Simulation summary

Task: estimate the DFT-PBEsol result for a (010)-oriented surface of YScN$_2$ (C2/m) (8.3 Å slab).
Answer: ionization energy 3.0 eV

Task: estimate the rev-vdW-DF2 result for a two-dimensional (2D) nanosheet of ordered BiSbSe$_{0.5}$Te$_{2.5}$ (Pm) (thickness of 2 layers) (remark: doubtful).
Answer: ionization energy 5.0 eV